gaseous ScBr3 (name: scandium tribromide) was studied in binary-encounter-Bethe (BEB) theory on G0W0 levels//ωB97X-D3(BJ) (remark: not checked against measurements), where its σ_max (total electron-impact ionization) equals 16.2 Å² and its peak position of the electron-impact ionization cross section equals 61 eV.

Within r²SCAN, an O atom (bonded to 2 In and 1 Zn; 3.05 Å from the defect) at interstitial H (charge -1; as a hydroxyl; nearest metals Zn at 2.4 Å, In at 2.5 Å, Zn at 2.8 Å, Zn at 2.8 Å and Zn at 2.9 Å) in amorphous In-Zn oxide (In:Zn = 2:1) (remark: such values missed their lab check; a learned potential made the glass; it may ionize in a larger cell; metals trap two of the electrons, and in HSE06 such forms are almost never as stable as charge +1; includes a lasting rearrangement of the glass) is found to have a C_Q(¹⁷O) of 4.16 MHz and an electric field gradient asymmetry parameter of 0.08.

Within PBEsol on r2SCAN geometries, a substitutional Ca atom in Ag in Fm3̄m, no. 225 (remark: not checked against measurements) is found to have a dissolution energy of Ca, referenced to bulk Ca of -0.68 eV.

Within ωB97M-V/SMD//B3LYP-D4, the aqueous oxidation of the Ge-Si bond of Ge(SiH3)F2-SiH3 (a cluster model of SiGe) by HO2⁻ (3 further explicit waters, etchant at 1 mol/L, multistep oxidation) (remark: this method missed its lab check) is found to have an E_el(INT1, adduct) − E_el(separated reactants) of -56.0 kJ/mol, an electronic energy of the second transition state relative to the separated reactants (Si-O forms and Ge-O breaks) of -50.6 kJ/mol, an electronic energy of the second intermediate relative to the separated reactants (with the bond whole) of -65.2 kJ/mol, an electronic energy of the third intermediate relative to the separated reactants (with the bond broken and nothing in its place) of -118.7 kJ/mol and an electronic energy of the fourth transition state relative to the separated reactants (Ge-O forms and O-O breaks) of -62.7 kJ/mol.

An O atom (bonded to 3 Ga; 2.76 Å from the defect) at an O vacancy (charge 0; the missing O was bonded to 1 Ga and 2 Zn; nearest metals Ga at 1.4 Å, Zn at 1.5 Å, Zn at 1.8 Å, Ga at 3.3 Å and Ga at 3.4 Å) in amorphous Ga-Zn-O with Ga:Zn = 1:1 was studied in LAK on r2SCAN geometries (remark: such values missed their lab check; a learned potential made the glass), where its C_Q(¹⁷O) equals 4.63 MHz.

Vacancy-mediated Fe diffusion in CTa in Fm3̄m, no. 225 (on Ta's site, paired with a vacancy of Ta) was studied in RPBE on r2SCAN geometries, where its local magnetic moment on Fe in the transition state equals 1.96 μ_B.

An O atom (bonded to 4 In; 2.74 Å from the defect) at an O vacancy (charge 0; the missing O was bonded to 4 In; nearest metals In at 1.9 Å, In at 2.3 Å, In at 2.6 Å, In at 2.6 Å and In at 2.8 Å) in amorphous indium gallium zinc oxide with an atomic ratio of In:Ga:Zn = 3:1:1 was studied in r²SCAN (remark: such values missed their lab check; a learned potential made the glass; it may ionize in a larger cell), where its C_Q(¹⁷O) equals 3.32 MHz and its electric field gradient asymmetry parameter equals 0.43.

Within rev-vdW-DF2, a bilayer of GaSe-type GaInSe2 (Se-Ga-In-Se from the bottom) on SnSe2 in AbC AccA stacking (sites lettered from the bottom, anions in capitals, strained to a common lattice) (remark: not checked against measurements) is found to have a vacuum-aligned VBM (upper-side vacuum) of -6.089 eV and a conduction band minimum relative to the top vacuum level of -5.597 eV.

Within HSE06 ΔSCF on r2SCAN+rVV10 geometries, a C atom (in C4H12NOSi; bonded to 3 H and C; one of 3 alike) of the adsorbed product of the step O-SiH2(NHtBu)* + OH → O-SiH(NHtBu)(OH)* + H (earlier: SiH2(NHtBu)2 binds at O-H and loses NHtBu as tBuNH2) on α-cristobalite SiO₂(101) with 4.9 Q³ silanols/nm² (coverage 0.61 per nm²) (remark: its lab check passed, but had no case like this; the product may have lower forms) is found to have a C 1s binding energy (referenced to the vacuum level of the adsorbate-free surface, calibrated to one measured line) of 290.30 eV.

monolayer ZrOF₂ in the NbOI₂ structure (relaxed from a polar start) was studied in PBEsol (remark: not checked against measurements; it has no polar well), where its M–O chain-axis lattice parameter equals 3.952 Å, its lattice constant along the direction of the halogen bridges equals 6.704 Å, its thickness between the outermost atomic planes equals 2.57 Å and its metal dimerization, long minus short metal-metal distance across the halogen bridges equals 0.000 Å.

gaseous InMe(CF3) (name: methyl(trifluoromethyl)indium) was studied in binary-encounter-Bethe (BEB) theory on Hartree-Fock orbitals with an ωB97M-V threshold (remark: this method missed its lab check), where its σ_max (total electron-impact ionization) equals 10.9 Å².

Within PBEsol on HSE06 geometries, the C-Ga pair (C_O–Ga_Zr) in monoclinic O₂Zr (charge +2, spin 1/2, on the O site with 3 Zr at a mean 2.09 Å, about C1 symmetry, nucleus: Ga with 1 C at 1.90 Å and 4 O at 1.93 to 2.04 Å, part of the defect, 1.9 Å from the atom with the most spin) (remark: the isotropic part lacks core polarization) is found to have an A_iso(⁶⁹Ga) of 341 MHz and a dipolar hyperfine coupling T(⁶⁹Ga) (A∥ = A_iso + 2T) of 13.1 MHz.

Within HSE06 ΔSCF on r2SCAN geometries, Ga on Al's site next to Ge on Al's site in wurtzite AlN in P63mc (charge +1, atom: Ge with 4 N at 1.87 to 1.88 Å, part of the defect) (remark: such values missed their lab check) is found to have a Ge 2p XPS chemical shift vs. Ge on the Al site (q = +1) of -0.03 eV.

A N dopant on an O site in corundum-type Ga₂O₃ (charge +5, N relaxed off the site, like an interstitial beside a vacancy) was studied in r²SCAN, where its off-center displacement of N equals 1.58 Å.

The band of the rock of CH3 bonded to Al (the lower in wavenumber of 2 such; 2 modes per cell) at the reacting site after the step Si-H* + AlMe3 → Si-AlMe2* + CH4 on H/Si(100)-(2×1) at 1 ML coverage (one H on each dimerized Si) (1.2 nm² cell) was studied in PBEsol (remark: the product may have lower forms), where its mean harmonic wavenumber weighted by IR intensity equals 627 cm⁻¹.

Within r2SCAN molecular dynamics, a recoiling N atom in Si2N2O (sinoite structure, axes c < b < a, bonded to 3 Si, 200-atom cell at 0 K, kicked about 3° off [010], 26° from pointing at a bonded neighbour, on a line that passes 0.6 Å from the N atom 2.8 Å ahead) is found to have a highest kinetic energy reached by any atom except the primary knock-on atom after a recoil of 29.7 eV of 8.7 eV.

The Al-Cl pair (Al_Si–Cl_C) in 4H-CSi in P6₃mc, no. 186 (4H polytype, charge +1, spin 1/2, on the hexagonal site of C and the hexagonal site of Si, about Cs symmetry, nucleus: C with 4 Si at 1.83 to 1.91 Å, 1.83 Å from the atom with the most spin) was studied in r2SCAN on HSE06 geometries, where its Voronoi spin population of the atom equals 0.026 electrons.

the dissociation of adsorbed RuOF₄ into adsorbed RuF₄ and O on O-precovered Ru(0001) (9.8 O atoms per nm²) (1.02 nm² cell) was studied in optB88-vdW//rev-vdW-DF2 (remark: the same calculation in rev-vdW-DF2 missed its lab check on clean surfaces' barriers; the layer rearranges into a higher form than its reference, and a lower one may exist), where its activation barrier relative to the adsorbed reactant equals 0.45 eV.

Within PBEsol on r2SCAN geometries, a Fe interstitial in CMo₂ in Pbcn, no. 60 is found to have a Fe magnetic moment of 0 μ_B.

Within r2SCAN+rVV10, the ligand transfer F* + TiBr4 → Br* + TiFBr3, which hands Br to a top Zn atom (originally bonded to 4 F and 1 O) on fluorinated wurtzite ZnO (101̄0) surface with an F coverage of 11.9 nm⁻² (1.34 nm² cell) (remark: not checked against measurements; the surface is metastable, as it has a lower form) is found to have an energy of the separated products relative to the separated reactants of -0.89 eV, a reaction energy to the adsorbed products, referenced to the separated reactants, excluding desorption of -1.70 eV and a ΔE_des of the gaseous product of 0.81 eV.

Within RPBE//r2SCAN+rVV10, the reaction CH3(g) + H* → CH4(g) (abstraction by a radical) at a surface Ge atom next to Ge on H-covered Si(001)-2×1 (2.36 nm² cell) (remark: r2SCAN+rVV10 missed its lab check on barriers) is found to have an energy barrier relative to the adsorbed reactants of -0.07 eV, an energy of the transition state with respect to the infinitely separated reactants of 0.06 eV, a reverse activation energy relative to the adsorbed products of 1.60 eV and an overall E_a (max. rise from any state to a later state, incl. desorption) of 0.12 eV.

Within rev-vdW-DF2, an adlayer of N(CH₃)₂ on Al/Cu-terminated η2-CuAl(001) (axes b < c < a) (1.23 nm² cell) (remark: not checked against measurements) is found to have a ΔE_f per adsorbate at θ = 0.8 nm⁻² (ref. CH₄(g), NH₃(g), H₂(g)) of 0.72 eV, a ΔE_f per adsorbate at θ = 1.6 nm⁻² (ref. CH₄(g), NH₃(g), H₂(g)) of 0.71 eV and a ΔE_f per adsorbate at θ = 5.7 nm⁻² (ref. CH₄(g), NH₃(g), H₂(g)) of 1.42 eV.

An Ir interstitial in beta-N₄Si₃ (charge 0, spin 1/2, about C1 symmetry, nucleus: Si with 4 N at 1.72 to 1.74 Å, 3.54 Å from the atom with the most spin) was studied in HSE06 (remark: the isotropic part lacks core polarization), where its Fermi-contact hyperfine coupling a for silicon-29 equals 2.30 MHz and its ²⁹Si dipolar hyperfine coupling T (A∥ = a_iso + 2T) equals -1.03 MHz.

a single palladium atom in place of Ti in the top plane of the Si/Ti-terminated C54 TiSi₂ (131) surface (axes a < b < c) was studied in rev-vdW-DF2, where its height of the palladium atom over the uppermost atoms of the pristine surface equals -0.38 Å, its distance of Pd from the ideal lattice position equals 0.35 Å, its r(Pd–nearest Si) equals 2.49 Å, its r(Pd–nearest Ti) equals 2.86 Å, its AIM atomic charge q_Pd equals -0.72 e and its greatest distance moved by a host atom equals 0.14 Å.